a-SiO2 (4.1 OH/nm²), N atom (in C12H31MoN4; bonded to 2 C and Mo) of reacted Mo(NtBu)2(NMe2)2 (turned into C12H31MoN4 (with H from the slab, on O)), θ = 0.34 nm⁻² by r²SCAN ΔSCF on r²SCAN+rVV10 geometries (remark: its lab check passed, but had no case like this; one small patch, and a learned potential made the glass; the surface is metastable, as it has a lower form; other products may be lower) => N 1s core-electron binding energy (CEBE) from the adsorbate-free substrate's vacuum level on a scale anchored to one measured line 403.02 eV
B82-Zr2Al (space group P63/mmc), r2SCAN structure by HSE06 + Boltzmann transport with a constant mean free path (remark: not checked against measurements) => transverse ordinary magnetoresistance Δρ/ρ0 (three-axis mean, B × mean free path = 100 T·nm) 0.83 %, transverse ordinary magnetoresistance Δρ/ρ0 (three-axis mean, B × mean free path = 1000 T·nm) 30 %, longitudinal orbital magnetoresistance Δρ/ρ at Bℓ = 100 T nm, averaged over three axes 0.23 %, longitudinal orbital magnetoresistance Δρ/ρ at Bℓ = 1000 T nm, averaged over three axes 8.0 %
one Au atom on free-standing monolayer 1H-WSe2 with a vacancy of one W and three of its Se neighbours (cut from the upper face), at the transition state for passing through by r²SCAN+rVV10 => energy penalty for distorting the sheet 0.91 eV
gas-phase electron-impact dissociative ionization e + SiH(NSi2H6) → SiH⁺ + NSi2H6 + 2e by r²SCAN-D4//ωB97X-D3(BJ) (remark: not checked against measurements) => thermochemical reaction threshold ΔE(0 K) 12.59 eV
InGaZnO4 (space group P2/m), vacancy–Al defect pair (V_{Zn}–Al_{Zn}), Ga and Zn ordered in rows, charge -1, atom: O with 3 In at 2.09 to 2.10 Å, 2.0 Å from the defect by HSE06 ΔSCF on r²SCAN geometries (remark: such values missed their lab check) => O 1s binding energy shift with respect to the corresponding site in the pristine bulk -1.17 eV, ΔEB(O 1s) relative to the perfect-crystal O site average -1.41 eV
transition state for inward diffusion of O at Al3Sc(111) with mixed Al/Sc termination, 1.1 O/nm², most stable surface site ↔ most stable subsurface site within the top 2.15 Å by rev-vdW-DF2 => vibrational wavenumber of O in the frozen host (lower of two modes normal to the path) 324 cm⁻¹, frequency ν of the stiffer of the two O vibrations perpendicular to the diffusion path, host held fixed 544 cm⁻¹
pristine MgO(100), F atom (bonded to C, and to Mg of the surface; one of 2 alike) of intact adsorbed CF2, θ = 0.71 nm⁻² by PBEsol ΔSCF on r²SCAN+rVV10 geometries (remark: not checked against measurements; at best metastable, as a reacted form is lower) => F 1s binding energy minus that of F bonded to C in gaseous CF2 -4.89 eV
bixbyite In2O3, H–F defect pair (H_{i}–F_{i}), charge +1, spin 1/2, about C1 symmetry, nucleus: O with 4 In at 2.22 to 2.27 Å and 1 O at 2.45 Å, with the most spin by HSE06 hybrid DFT (remark: the defect's images may have set the spin's place) => isotropic part of the ¹⁷O hyperfine tensor -30.4 MHz, ¹⁷O dipolar hyperfine coupling T (A∥ = a_iso + 2T) -71.6 MHz, ¹⁷O CQ -8.58 MHz, electric field gradient asymmetry parameter 0.18, ∫(ρ↑ − ρ↓) dV over the atom's Voronoi cell 0.444 electrons, site-projected net spin of s character (PAW sphere) 0.007 electrons
twin boundary on (21-32) in hcp Re by GGA-PBEsol (remark: not checked against measurements) => W_sep 6.18 J/m²
I_Si defect in the topmost plane of the Si-terminated (111) surface of NiSi2, off-site relaxation of I by BEEF-vdW on rescaled rev-vdW-DF2 geometries (remark: the same calculation in rev-vdW-DF2 missed its lab check on pure metals) => substitutional formation energy E_f (μ_I from gaseous HI minus 1/2 H2, μ_Si from bulk solid Si) -0.47 eV, energy change on moving the impurity to this site from an equivalent site 4.6 Å below the surface -4.51 eV
C2H5 on Si-terminated MnP-type RhSi(011), axes b < a < c by rev-vdW-DF2 => shortest C–Si bond length between adsorbate and surface 1.90 Å, C–H bond length in the adsorbate 1.10 Å, C–C bond length in the adsorbate 1.53 Å
Langmuir–Hinshelwood step cyclo[CCHCHCHCHCH](a) + O(a) → cyclo[CCCHCHCHCH](a) + OH(a) over Ru(10-11) by RPBE//rev-vdW-DF2 => Ea relative to separately adsorbed reactants 1.58 eV
gas-phase oxidative addition Ru(Me-amd)2(CO) + SiH4 → RuH(Me-amd)2(SiH3)(CO), Me-amd: N,N'-dimethylacetamidinate by ωB97X-D3(BJ) (remark: a species has a lower, rearranged form; the bond is only partly broken in the product) => d(Si–H) of the broken bond in the product 1.76 Å, product Mayer bond order for the broken silicon–hydrogen bond 0.41, length of the new ruthenium–silicon bond in the reaction product 2.41 Å, Mayer bond order of the product's new ruthenium–silicon bond 0.66, length of the new ruthenium–hydrogen bond in the reaction product 1.61 Å, Mayer bond order of the product's new ruthenium–hydrogen bond 0.56
clean Cu2O(111), ordered monolayer of the carboxylic acid C12H24O2 (R-COOH → RCOO* + H*, R = undecyl, H* on a surface anion), 4.84 molecules/nm², 3 per cell by rev-vdW-DF2 (remark: a non-stoichiometric surface may be more stable; not every molecule is bonded to the surface; protons moved, so the layer isn't quite the equation's product; includes a rearrangement of the surface) => number of gauche defects in the tails 0 per cell, mean count of surface attachment bonds 0.67 per molecule, average O–Cu bond length (molecule–surface) 1.87 Å
clean a-Al2O3 slab, surface Al atom (bonded to 3 O, and to Cl of the adsorbate; 0.2 Å below the adsorbate-free surface's top heavy atom) beside reacted HfCl4 (split into Cl3Hf (on Al and O) and Cl (on Al)), θ = 0.90 nm⁻² by PBEsol ΔSCF on r²SCAN+rVV10 geometries (remark: its lab check passed, but had no case like this; one small patch, and a learned potential made the glass; its calibration, in a metal, may not carry over; other products may be lower) => Al 2p3/2 core-electron binding energy (CEBE) from the adsorbate-free substrate's vacuum level on a scale anchored to one measured line 80.31 eV
Rh(acac)2(ad) → Rh(acac)(ad) + acac(ad) on the (211) face of rhodium, acac: acetylacetonate by rev-vdW-DF2 (remark: this method missed its lab check) => forward barrier Ea,fwd, referenced to the adsorbed reactant 0.42 eV
amorphous HfO2 layer contacted on both sides by W(110), W atom (bonded to 14 W at 2.71 to 3.20 Å; 4.4 Å into the electrode from the electrode's outer plane) in a stack by LAK ΔSCF on r²SCAN geometries (remark: atoms' shifts narrowly missed their lab check; one small model of the interface; the stack has a lower, rebuilt form) => tungsten 4f7/2 photoelectron binding energy Eb below the Fermi level, calibrated to one experimental reference line 31.14 eV, W 4f binding energy shift relative to the average peak position in the electrode interior -0.02 eV
activated complex through which Nb(CH3O)5 and Si2H6 exchange ligands in the gas phase to form NbH(CH3O)4 and CH3OSiH2SiH3, S = 0 pathway by ωB97X-D3(BJ) => interatomic distance R(Si-O) of the incipient bond 1.85 Å, Mayer bond order of the forming Si-O bond 0.59
beta-Si3N4, Ge on the N site, charge 0, spin 1/2, on the N site with 3 Si at a mean 1.73 Å, about C3h symmetry, nucleus: N with 3 Si at 1.76 Å, 2.84 Å from the atom with the most spin, mean of 2 alike by HSE06 hybrid DFT (remark: this charge is never the stable one) => Np↑ − Np↓ in the atom's PAW sphere 0.058 electrons
the aqueous cleavage of the Si-N bond of Si(NH2)2F-NHSiH3 (a cluster model of silicon nitride) by HF2⁻, 4 further explicit waters, etchant at 1 mol/L, associative path by PBE0-D3(BJ)/SMD//B3LYP-D4 (remark: this method missed its lab check; probably overstates the barrier, as another protonated group would leave first; another path, with a much lower barrier, may be taken instead; ωB97M-V's Si-N barriers are far below those from measured etch rates) => Gibbs free energy of activation ΔG‡ at 25 °C for the greatest climb from the reactants or any previously reached minimum 54.1 kJ/mol, common logarithm of the transition-state theory (TST) rate per bond per second in 1 molar etchant at 25 °C 3.3
Ru at the Σ5 [001] symmetric tilt grain boundary with (210) boundary plane in fcc Cu, dopant on Cu site, 7.0 dopant atoms/nm² by LDA + Landauer transport (remark: the same calculation in r2SCAN missed its lab check on pure metals' clean boundaries; what a magnetic solute adds depends strongly on the functional; the functionals differ on the solute's moment; may not be converged; its magnetic state is unsure) => added area-specific resistance vs. the undoped boundary 0.62 fΩ m², specific resistance 0.757 fΩ m², ⟨R⟩, average electron reflection probability 46.8 %, ballistic Landauer conductance per unit area 0.6182 ×10¹⁵ S/m²
MoF6/CoSi2(111) adsorption system, bare substrate with Si-Co-Si trilayer termination, undissociated, 0.91 molecules/nm² by r²SCAN+rVV10 (remark: partly dissociated, with a bond stretched by over 18%; distant slab atoms move, so it may depend on the cell's size; at best metastable, as a reacted form is lower in r2SCAN+rVV10) => adsorbate charge state from Bader charge analysis (net charge, electron gain negative) -2.00 e, Δφ upon adsorption 0.51 eV, magnitude of the net Hirshfeld spin moment on the adsorbate 2.11 Bohr magnetons
Si vacancy near the interface of HfO2/SiO2 on Si0.75Ge0.25(001) strained to Si, 1.7 Å into the Si0.75Ge0.25 from interface 1, the upper (001) face of Si0.75Ge0.25 against SiO2, at a site bonded to 1 Ge + 3 Si by TASK (remark: one site in one model; a nearby site is lower; a lower state of another sort isn't counted; includes a wider rearrangement of the stack; not converged with the cell's size; the same calculation in HSE06 missed its lab check) => spacing of the (q/q−1) and (q+1/q) charge transition levels, U_eff = ε(q/q−1) − ε(q+1/q), at q = -1 0.61 eV
monoclinic HfO2, N on the O site, 3-coordinate O site, mean O–Hf bond length 2.08 Å, spin-only moments 1 μB (charge +2) and 0 μB (charge +1), charge +2 in a higher-lying local minimum by HISS (remark: one charge is never the lowest (negative U)) => mass-weighted displacement ΔQ between charge states +2 and +1 2.74 amu^½ Å, ΔR_max between charge states +2 and +1 0.17 Å
HCl-adsorbed anatase TiO2(101) (0.9 HCl/nm², initially bare), lateral cell area of 1.16 nm² by r²SCAN+rVV10 => highest occupied state of the slab relative to the vacuum level -7.84 eV, conduction band edge position of the slab vs. vacuum -5.27 eV
hydroxylated monoclinic ZrO2(-111), with 4.5 bridging OH per nm², band of the O-H stretch of OH bonded to two Zr (6 modes per cell), 1.3 nm² cell by GGA-PBEsol (remark: such values missed their lab check in r2SCAN+rVV10) => intensity-weighted harmonic frequency ΣI_iω_i/ΣI_i 3652 cm⁻¹
gas-phase reaction W(OMe)6 + H2O → W(OH)(OMe)5 + MeOH by r²SCAN-D4//PBE0-D3(BJ) (remark: not checked against measurements; the barrier from the reactants' complex may be much higher) => ΔH^‡ at 298 K for one step, referenced to isolated reactants 47.1 kJ/mol
*CHCCHC → *CCHCC + *H over Ir(211) by RPBE//rev-vdW-DF2 (remark: not checked against measurements) => energy of reaction with all species adsorbed separately 0.18 eV
an O vacancy near the interface of Si4O5N2 on Si(001), 4.7 Å into the amorphous Si4O5N2 from interface 1, total charge 0, reaction: among the atoms of Si-Si + a free H atom, a step that forms Si-H by r²SCAN+rVV10 (remark: one path at one site in one model; the start was held apart, and is no minimum; not checked against measurements) => reaction energy -2.95 eV
Ga-Zn-O in the amorphous phase (Ga:Zn at. ratio 1:5), O atom (bonded to 1 Ga and 3 Zn; 2.51 Å from the defect) at interstitial H (charge +1; as a hydroxyl; nearest metals Zn at 2.3 Å, Zn at 2.4 Å, Zn at 2.5 Å, Zn at 2.7 Å and Zn at 2.7 Å) by r2SCAN meta-GGA (remark: such values missed their lab check; a learned potential made the glass; includes a lasting rearrangement of the glass) => ¹⁷O C_Q -2.47 MHz, quadrupolar asymmetry parameter ηQ 0.74
bare GaAs(110), Hf atom (in Cl3Hf; bonded to 3 Cl, and to As of the surface) of the adsorbed product of the step HfCl4 → HfCl3* + Cl*, coverage 0.74 per nm² by PBEsol ΔSCF on r²SCAN+rVV10 geometries (remark: not checked against measurements; the product may have lower forms; less sure, as electrons probably drifted into a level that the hole pulls down; less sure for a transition metal in a compound) => XPS chemical shift of Hf 4f7/2 vs. Hf bonded to 4 Cl in HfCl4(g) -2.18 eV
gamma-MoC, r2SCAN-relaxed structure by HSE06 hybrid DFT => mean Fermi velocity vF 6.58 ×10⁵ m/s